DFT results

With DFT (PBEsol), we obtain for HfTa2Co3Zn6 (Cmm2) a density of states within about 0.4 eV of the Fermi level of 0.610 states/eV per atom, a shear modulus (Hill average) of 64.82 GPa, a Young's modulus (Hill average) of 169.6 GPa, a Poisson's ratio (Hill average) of 0.308, a longitudinal speed of sound in a polycrystal of 4.597 km/s and a transverse speed of sound in a polycrystal of 2.419 km/s.
With r2SCAN+D3(BJ), we obtain for Nb2Re2S7Te (Pm) a volume of 19.2 Å³ per atom.